Computed values

* VNbC2 [P-6m2]: DFT (PBE) density of states within about 0.2 eV of the Fermi level 0.534 states/eV per atom, mean Fermi velocity 4.000 10⁵ m/s
* GaVS4 [Cmmm], under an applied pressure of 10 GPa: DFT-LDA density of states within about 0.2 eV of the Fermi level 0.395 states/eV per atom
* CoPt2Ni [Pmmm]: revTPSS density of states within about 0.2 eV of the Fermi level 1.117 states/eV per atom, mean Fermi velocity 3.158 10⁵ m/s, spin polarisation near the Fermi level -59.24 %, largest spin moment on one atom 2.001 μB
* BaSrRu2O6 [Fm-3m]: DFT (PBEsol) density of states within about 0.2 eV of the Fermi level 0.537 states/eV per atom, spin polarisation near the Fermi level 7.89 %, largest spin moment on one atom 0.831 μB
* TaHfN [P4/nmm]: DFT (PBE) density of states within about 0.2 eV of the Fermi level 0.469 states/eV per atom, shear modulus (Hill average) 78.38 GPa, Young's modulus (Hill average) 208.8 GPa, elastic constant C11 354.1 GPa, elastic constant C12 160.5 GPa, elastic constant C13 145.4 GPa
* VTiSi [F-43m]: DFT (PBEsol) density of states within about 0.2 eV of the Fermi level 1.090 states/eV per atom, mean Fermi velocity 3.211 10⁵ m/s, spin polarisation near the Fermi level -29.56 %, largest spin moment on one atom 2.210 μB, Drude plasma energy (mean over directions) 4.631 eV, resistivity times mean free path, ρλ (mean over directions) 8.705 10⁻¹⁶ Ω m²
* bcc Au: DFT (PBEsol) density of states within about 0.2 eV of the Fermi level 0.283 states/eV per atom, mean Fermi velocity 13.95 10⁵ m/s, elastic constant C11 174.3 GPa, elastic constant C12 186.5 GPa, elastic constant C44 78.68 GPa
* MoTaTe4 [P-6m2]: DFT-LDA density of states within about 0.2 eV of the Fermi level 0.536 states/eV per atom
* Pt3PdGe2Si2 [Pm], -0.75% biaxial strain in the (010) plane: DFT-LDA density of states within about 0.2 eV of the Fermi level 0.247 states/eV per atom, energy relative to the unstrained cell 1.251 meV/atom, mean in-plane stress, positive in tension -1.707 GPa
* In4PAsSb2 [R3m], biaxially strained by -1.5% in the (0001) plane: r2SCAN meta-GGA (remark: doubtful) density of states within about 0.2 eV of the Fermi level 0.029 states/eV per atom
* HfCrN2 [P-3m1]: WC density of states within about 0.2 eV of the Fermi level 0.318 states/eV per atom, mean Fermi velocity 3.908 10⁵ m/s, spin polarisation near the Fermi level 21.83 %, largest spin moment on one atom 2.217 μB
* Lu2FeCoC2 [Pmmm], biaxially strained by -1.2% in the (100) plane: DFT (PBEsol) (remark: doubtful: the average over energy may be far from the value at the Fermi level itself, and can even change the other way) density of states within about 0.2 eV of the Fermi level 0.646 states/eV per atom
* Ti4CN3 [C2/m], biaxially strained by +1.5% in the (001) plane: DFT (PBEsol) density of states within about 0.2 eV of the Fermi level 0.365 states/eV per atom, energy relative to the unstrained cell 8.023 meV/atom, mean in-plane stress, positive in tension 9.029 GPa
* W3Re [R-3m]: DFT (PBEsol) density of states within about 0.2 eV of the Fermi level 0.706 states/eV per atom, mean Fermi velocity 6.530 10⁵ m/s
* GaSb [P4/mmm]: DFT (PBEsol) density of states within about 0.2 eV of the Fermi level 0.462 states/eV per atom
* Li3Au [Fm-3m]: DFT (PBE) density of states within about 0.2 eV of the Fermi level 0.335 states/eV per atom, mean Fermi velocity 7.168 10⁵ m/s
* MoTl6 [Fm-3m]: vdW-DF density of states within about 0.2 eV of the Fermi level 0.989 states/eV per atom
* Ti2TaNbRu4 [P4/mmm]: r2SCAN meta-GGA density of states within about 0.2 eV of the Fermi level 0.651 states/eV per atom
* MnFeAs [P-62m]: r2SCAN meta-GGA density of states within about 0.2 eV of the Fermi level 0.369 states/eV per atom, spin polarisation near the Fermi level 39.44 %, largest spin moment on one atom 3.489 μB; vs measured: MnFeAs (P4/nmm): ordered moment 3.6 μB (for Mn, neutron diffraction)
* Ag5NiSn2 [Pmm2], [001], [010] shear strain component = +2.25%: DFT (PBE) density of states within about 0.2 eV of the Fermi level 0.345 states/eV per atom
* PtAu [R-3m]: r2SCAN meta-GGA density of states within about 0.2 eV of the Fermi level 0.538 states/eV per atom, mean Fermi velocity 6.930 10⁵ m/s, shear modulus (Hill average) 46.41 GPa, Young's modulus (Hill average) 129.7 GPa, elastic constant C11 309.4 GPa, elastic constant C12 167.9 GPa
* AgCuAl2 [Fm-3m]: LDA (VWN) density of states within about 0.2 eV of the Fermi level 0.412 states/eV per atom, mean Fermi velocity 9.543 10⁵ m/s
* WReO6, two-dimensional structure: r2SCAN meta-GGA (remark: doubtful) density of states within about 0.2 eV of the Fermi level 0.204 states/eV per atom
* Hf5Al2C3 [R-3m], -1.2% biaxial strain in the (0001) plane: DFT (PBE) (remark: doubtful) density of states within about 0.2 eV of the Fermi level 0.251 states/eV per atom